Simulation summary

Calculations on an ultrathin sheet of SnPb3S2Se2 with SCAN (remark: doubtful) yield an electron affinity (EA) of 2.98 eV.

With RPBE, we obtain for a (001)-oriented surface of wolframite-type ScTaO4 (10.3 Å thick) an electron affinity (EA) of 3.11 eV.

Calculations on a (11-20)-oriented surface of ordered Ga0.5Al0.5N [No. 156] (9.5 Å thick) with LDA yield an electron affinity (EA) of 3.92 eV.

Calculations on a (11-20)-oriented surface of In2AlPAs2 [No. 156] (8.4 Å thick) with HSEsol yield an electron affinity (EA) of 3.80 eV.

With HSE06@PBE, we obtain for an ultrathin sheet of ordered Sb2S1.5Se1.5 [No. 26] (2L) (remark: doubtful) an electron affinity (EA) of 4.18 eV.

Calculations on a (110)-oriented surface of chalcopyrite LiGaTe2 (9.1 Å thick) with HSEsol yield an electron affinity (EA) of 3.66 eV.

With PBEsol, we obtain for a (11-20)-oriented surface of In2NAs [No. 156] (7.7 Å thick) an electron affinity (EA) of 4.56 eV.

With MS2, we obtain for a sheet of Cr2Cl3Br3 (remark: doubtful) an electron affinity (EA) of 4.18 eV.

With r2SCAN+D3(BJ), we obtain for an ultrathin sheet of Sn3SeS2O3 (remark: doubtful) an electron affinity (EA) of 4.40 eV.

With PBEsol, we obtain for a (110)-oriented surface of YScInN3 [No. 107] (4.7 Å thick) an electron affinity (EA) of 3.00 eV.

Calculations on an ultrathin sheet of ordered InSe0.5S0.5 [No. 6] (2L) with PBE+D3(BJ) yield an electron affinity (EA) of 4.63 eV.

Calculations on a (010)-oriented surface of orthorhombic AgInS2 (8.2 Å thick) with LDA yield an electron affinity (EA) of 4.85 eV.

With PBEsol, we obtain for a (11-20)-oriented surface of CdHgZnSe3 [No. 156] (4.3 Å thick) an electron affinity (EA) of 3.83 eV.

With revPBE, we obtain for a (11-20)-oriented surface of wurtzite GaP [No. 186] (9.7 Å thick) an electron affinity (EA) of 3.79 eV. As measured, GaP (F-43m) has an electron affinity of 4 eV (300 K).

With HSE06@PBE, we obtain for a (100)-oriented surface of SnSi2 [No. 119] (film thickness: 6.2 Å, termination: H) an electron affinity (EA) of 3.34 eV.

Calculations on an ultrathin sheet of PdPtTe2S2 with HSE06@PBE yield an electron affinity (EA) of 3.76 eV.

Calculations on a (100)-oriented surface of ordered In0.5Ga0.5As [No. 31] (4.2 Å thick) with HSEsol yield an electron affinity (EA) of 3.45 eV.

Calculations on a (100) surface slab of BaHCl (t ≈ 9 Å, outermost Ba atoms replaced with Ca) with RPBE yield an electron affinity (EA) of 1.87 eV.

With HSE06@PBE, we obtain for the (11-20) surface of anti-CdCl2-type Cs2O [R-3m] (6.2 Å film) an electron affinity (EA) of 1.36 eV. As measured, Cs2O (R-3m) has an electron affinity of 0.6 eV.

Calculations on the (010) surface of Ge2SeTe [Cm] (10.1 Å film) with WC yield an electron affinity (EA) of 4.06 eV.

Calculations on a (100)-oriented surface of ordered SrCaSi0.5Ge0.5 [No. 31] (7.4 Å thick) with LDA yield an electron affinity (EA) of 3.19 eV.

With revTPSS, we obtain for an ultrathin sheet of P-AuBr (2L) an electron affinity (EA) of 3.44 eV.

With PBE, we obtain for a (11-20)-oriented surface of Ga3AsSb2 [No. 156] (6.4 Å thick) an electron affinity (EA) of 4.52 eV.

With LDA, we obtain for a sheet of Sb2Te3 [R-3m] (2 layers) an electron affinity (EA) of 4.32 eV.